{"compound": "Sc3Pd2Ni", "space_group": "P-3m1, #164", "method": "PBEsol", "remark": "without LO-TO splitting", "highest-frequency Γ mode without LO–TO splitting [1/cm]": 253}
{"compound": "BaCoSi", "space_group": "P4/nmm, #129", "method": "PBEsol", "remark": "without LO-TO splitting", "highest-frequency Γ mode without LO–TO splitting [1/cm]": 395}
{"compound": "ordered HfS0.5Se1.5", "space_group": "P2/m, #10", "method": "PET-OMat-S+D3(BJ) (machine-learned potential)", "remark": "without LO-TO splitting", "highest-frequency Γ mode without LO–TO splitting [1/cm]": 293}
{"compound": "Ta2NbW3Mo6", "space_group": "Immm, #71", "method": "PET-OMat-S (machine-learned potential)", "remark": "without LO-TO splitting", "highest-frequency Γ mode without LO–TO splitting [1/cm]": 254}
{"compound": "MgLaZn2In", "space_group": "I-4m2, #119", "method": "PET-MAD-S 1.6 (machine-learned potential)", "remark": "without LO-TO splitting", "highest-frequency Γ mode without LO–TO splitting [1/cm]": 229}
{"compound": "Mg2RuGa", "space_group": "P63/mmc", "method": "PET-OMAD-S (machine-learned potential)", "remark": "without LO-TO splitting", "highest-frequency Γ mode without LO–TO splitting [1/cm]": 307}
{"compound": "MoCo2", "space_group": "P63/mmc, #194", "method": "r2SCAN", "remark": "without LO-TO splitting", "highest-frequency Γ mode without LO–TO splitting [1/cm]": 411}
{"compound": "Cs2RbI3", "space_group": "Immm, #71", "method": "SevenNet-0 (machine-learned potential)", "remark": "without LO-TO splitting", "highest-frequency Γ mode without LO–TO splitting [1/cm]": 64}
{"compound": "CoAgCu5", "space_group": "R3m, #160", "method": "MACE-MPA-0 (machine-learned potential)", "remark": "without LO-TO splitting", "highest-frequency Γ mode without LO–TO splitting [1/cm]": 230}
{"compound": "Zn2SiO4", "space_group": "I-42m, #121", "method": "BEEF-vdW", "remark": "without LO-TO splitting", "highest-frequency Γ mode without LO–TO splitting [1/cm]": 865}
{"compound": "YScInAl", "space_group": "F-43m, #216", "method": "MACE-MPA-0 (machine-learned potential)", "remark": "without LO-TO splitting", "highest-frequency Γ mode without LO–TO splitting [1/cm]": 213}
{"compound": "Nb2Ru", "space_group": "P-3m1, #164", "method": "PBEsol", "remark": "without LO-TO splitting", "highest-frequency Γ mode without LO–TO splitting [1/cm]": 249}
{"compound": "Ba4Sr3Ca2", "space_group": "C2/m, #12", "method": "PBEsol", "remark": "without LO-TO splitting", "highest-frequency Γ mode without LO–TO splitting [1/cm]": 117}
{"compound": "La3InGe", "space_group": "Fmmm, #69", "method": "MACE-MPA-0 (machine-learned potential)", "remark": "without LO-TO splitting", "highest-frequency Γ mode without LO–TO splitting [1/cm]": 158}
{"compound": "BeZnGe2As4", "space_group": "I-42m, #121", "method": "PBEsol", "remark": "without LO-TO splitting", "highest-frequency Γ mode without LO–TO splitting [1/cm]": 530}
{"compound": "Hf4NO", "space_group": "P21/c", "method": "SevenNet-0 (machine-learned potential)", "remark": "without LO-TO splitting", "highest-frequency Γ mode without LO–TO splitting [1/cm]": 471}